Computed values

Ga$_{2}$O$_{3}$ with an amorphous structure, O atom (bonded to 4 Ga; 3.14 Å from the defect) at interstitial H (charge +1; as a hydroxyl; nearest metals Ga at 2.3 Å, Ga at 2.6 Å, Ga at 2.7 Å, Ga at 2.7 Å and Ga at 2.9 Å) | DFT-r2SCAN (remark: such values missed their lab check; a learned potential made the glass) | quadrupole coupling C_Q of ¹⁷O 1.64 MHz | field-gradient asymmetry η 0.58
Si–N bond cleavage by HF together with H$_{3}$O⁺ in the silicon nitride cluster model SiF$_{3}$-NHSi(NH$_{2}$)$_{3}$ in aqueous solution, 1 M pre-complexed etchant, +3 explicit H2O, associative route | r2SCAN-D4/SMD//B3LYP-D4 (remark: this method missed its lab check; in ωB97M-V/SMD it lies below a neighboring minimum, so is no barrier from that side) | Gibbs energy of the fourth transition state relative to the separated reactants (H transfer, 25 °C) -93.2 kJ/mol
single Rh_Al defect 4.0 Å beneath the Al-terminated Al$_{3}$Ta(110) surface | rev-vdW-DF2 (remark: this method missed its lab check on pure metals) | substitution energy (Rh taken from solid Rh, Al returned to solid Al) 0.71 eV
outward transport of sulfur atoms at the NiSi$_{2}$ (111) facet terminated by silicon, 2.0 S/nm², most stable site at 2.58–5.16 Å depth → most stable site at depth ≤ 2.58 Å | r2SCAN+rVV10 on rescaled rev-vdW-DF2 geometries (remark: not checked against measurements; a whole plane shifted sideways, so it may depend on the slab's size; not the effective barrier, as the route passes a lower minimum that would trap the atom) | energy of the saddle point relative to the starting site (without zero-point energy) 0.56 eV
gaseous CrOF3, name: trifluorooxochromium | G0W0@ωB97X-D3(BJ)//ωB97X-D3(BJ) (remark: not checked against measurements) | binding energy of occupied level 7 (counted from the highest, with levels of like energy grouped) 17.2 eV | binding energy of occupied level 8 (counted from the highest, with levels of like energy grouped) 17.5 eV | binding energy of occupied level 9 (counted from the highest, with levels of like energy grouped) 17.7 eV | binding energy of occupied level 10 (counted from the highest, with levels of like energy grouped) 31.1 eV | binding energy of occupied level 11 (counted from the highest, with levels of like energy grouped) 36.8 eV | binding energy of occupied level 12 (counted from the highest, with levels of like energy grouped) 37.2 eV
α-quartz silicon(IV) oxide (P3$_{2}$21), carbon–aluminum complex (CSi–AlSi), lowest-energy configuration for each charge state | DD-r2SCAN (remark: not checked against measurements) | relaxation volume (charge 0) 0.8 Å³
hydroxylated monoclinic HfO2(-111), with 2.3 terminal OH and 2.3 bridging OH per nm², reaction O-H* + Ge2H6 → O-GeH3* + GeH4 (first ligand exchange; GeH3 = germyl), 1.31 nm² cell | RPBE//r2SCAN+rVV10 (remark: not checked against measurements) | adsorption energy before reaction (negative if bound) 0.26 eV | reaction energy (from the separated reactants to the separated products) 0.35 eV | reaction energy (from the separated reactants to the adsorbed products, before desorption) 0.59 eV | desorption energy of the gaseous product -0.24 eV
sinoite (disilicon dinitride oxide), cobalt replacing silicon (CoSi), charge -1, spin 2, about C1 symmetry, nucleus: Co with 1 O at 1.79 Å and 3 N at 1.88 Å, part of the defect and with the most spin | DD-PBE0 on HSE06 geometries (remark: not checked against measurements) | quadrupole coupling eQVzz/h of ⁵⁹Co 186 MHz
insertion channel of the gas-phase GeH$_{2}$ + SiBr$_{4}$ reaction leading to GeH$_{2}$BrSiBr$_{3}$ | CCSD(T)//ωB97X-D3(BJ) (remark: the same calculation in ωB97M-V missed its lab check on activation energies; its basis overbinds saddles with such heavy atoms, so the barrier is probably too low) | activation enthalpy at 298 K (from separated reactants, singlet path) -1.3 kJ/mol
hydroxylated wurtzite ZnO(0001) with a bridging OH density of 5.6 × 10¹⁴ cm⁻², O atom (in OH; bonded to H, and to 3 Zn of the surface) of reacted HCOOH (split into OH (on Zn) and CHO (on O and Zn)), coverage = 0.92/nm2 | HSE06 ΔSCF on r2SCAN+rVV10 geometries (remark: the slab has an unscreened polarization field; the slab's own field lowers the top's lines by roughly 0.2 eV against the substrate's; other products may be lower) | core-level O 1s binding energy (from the vacuum level of the adsorbate-free surface, calibrated to one measured line) 534.39 eV | core-level O 1s binding-energy shift (relative to the substrate's own line) 1.28 eV
cubic Y2O3 (Ia-3), vanadium (V, which isn't a vacancy) on Y's site, on the Y site with 6 O neighbours at a mean 2.28 Å, net spin 1 μB at charge +1 and 2 μB at charge 0 | DFT-HSE06 | mass-weighted displacement ΔQ between the charge states (+1/0) 1.60 amu^½ Å | largest displacement of an atom between the charge states (+1/0) 0.19 Å
magnesium monoxide (Fm$\bar{3}$m), boron–boron complex (BMg–BMg), +2 charge state, C$_{i}$ symmetry | HSE06 at r2SCAN's lattice | mean distance from B to 3 O neighbours (for the other of the defect's two B) 1.399 Å | mean distance from B to 3 O neighbours (for one of the defect's two B) 1.398 Å
zinc-blende indium monophosphide (F$\bar{4}$3m), hydrogen–vacancy complex (H$_{\mathrm{i}}$–V$_{\mathrm{In}}$), charge -1, spin 1/2, about Cs symmetry, nucleus: P with 4 In at 2.56 to 2.57 Å, 4.05 Å from the atom with the most spin | r2SCAN on HSE06 geometries | net spin on the atom (in its Voronoi cell) 0.042 electrons
thermal atomic layer deposition of iridium on the Ir(100) surface from Ir(EtCp)(chd) followed by O$_{2}$ and then H$_{2}$, doses: 10 Pa for 2 s then 100 Pa for 10 s then 100 Pa for 10 s, with 5 s purges, chd: 1,3-cyclohexadiene | a mean-field microkinetic model on RPBE//rev-vdW-DF2 (worse than guessing on published processes) (remark: this model missed its lab check; the model has no sink for the precursor's carbon, so any that stays limits growth; etching; that may be false, as this functional puts deposition too far uphill; etching may be this functional's error) | net Ir growth per cycle (100 °C) -20000 atoms/nm² | net Ir growth per cycle (200 °C) -1.2e+07 atoms/nm² | net Ir growth per cycle (300 °C) -8.8e+06 atoms/nm² | net Ir growth per cycle (400 °C) -6.5e+06 atoms/nm²
antipolar o-Hf$_{0.5}$Zr$_{0.5}$O$_{2}$ (Pbca) with 3.12% of cation sites occupied by Ge and 3.12% by Ce, fully relaxed, single Hf$_{15}$Zr$_{15}$GeCeO$_{64}$ SQS | r2SCAN+rVV10 (remark: not checked against measurements) | energy relative to the polar Pca21 phase 0.6 meV per formula unit
H interstitial in 4:1:1 (In:Ga:Sn) amorphous In-Ga-Sn oxide | HSE06 (relaxed in HSE06) (remark: a learned potential made the glass; probably too shallow; leaves out levels buried in the valence band) | standard deviation over sites of the filled Kohn-Sham level of H (charge -1) 0.17 eV